- Si vacancy with added 3 H near the interface of nitrided SiO2 on 4H-SiC(11-20), 2.2 Å from interface 1, 4H-SiC side: hybrid DFT (HSE06) (remark: one site in one model; the defect moves or rebonds away from this site; includes a wider rearrangement of the stack; its depth differs with its charge; not checked against measurements) total binding energy with respect to 3 isolated H atoms (positive = stable), with the charge state held at +2 8.22 eV
- a Si vacancy with added 3 H near the interface of HfO2/SiO2 on Si0.75Ge0.25(001) strained to Si, 3.1 Å into the Si0.75Ge0.25 from interface 1, the upper (001) face of Si0.75Ge0.25 against SiO2: hybrid DFT (HSE06) (remark: one site in one model; not checked against measurements) total binding energy with respect to 3 isolated H atoms (positive = stable), with the charge state held at +1 9.44 eV, total binding energy with respect to 3 isolated H atoms (positive = stable), with the charge state held at 0 9.30 eV, energy released on binding 3 free H atoms, EF = E_VBM of Si₀.₇₅Ge₀.₂₅ 9.34 eV